Computed values

Within HSE06 ΔSCF on r²SCAN+rVV10 geometries, a surface Hf atom (bonded to 7 O and H; 2.0 Å below the adsorbate-free surface's top heavy atom) beside intact adsorbed SiH3(NEt2) on surface-hydroxylated m-HfO2(-111) (2.3 OH_t and 2.3 OH_br per nm²) (coverage = 0.76/nm2) (remark: its lab check passed, but had no case like this; less sure for a transition metal in a compound) is found to have a binding energy offset of the hafnium 4f7/2 photoemission peak from the substrate's own peak of 0.08 eV.